r²SCAN run on zinc-blende gallium antimonide [#216], O dopant on a Sb site, charge +1, C3v symmetry, local vibrational mode: the 2nd highest of 3 finished: harmonic wavenumber = 265 cm-1, harmonic wavenumber (64-site cell, one k-point) = 267 cm-1, harmonic wavenumber (¹⁸O in place of ¹⁶O at the defect's O) = 256 cm-1